Computed values

r²SCAN+U predicts that orthorhombic TaTiBa2O6 (Immm, No. 71) has an E_form of -3.39 eV/atom.
r²SCAN+U predicts that tetragonal CrAlCdO4 (P4_122, No. 91) has an E_form of -2.46 eV/atom.
r²SCAN gives monoclinic IrSnSe (P2_1/c, No. 14) an E_form of -0.46 eV/atom.
r²SCAN gives monoclinic SnLa2Si (P2_1/m, No. 11) an E_form of -0.82 eV/atom.
r²SCAN gives Yb2Cu2Al (Immm) an E_form of -0.35 eV/atom.
r²SCAN+U gives tetragonal Sr2FeNbO6 (strontium iron niobate) (P4/mmm, No. 123) an E_form of -2.92 eV/atom.
r²SCAN+rVV10 gives rhombohedral IrPt3S8 (R-3m, No. 166) an E_form of -0.40 eV/atom.
r²SCAN predicts that SrSn(SO4)2 (P-3) has an E_form of -1.86 eV/atom.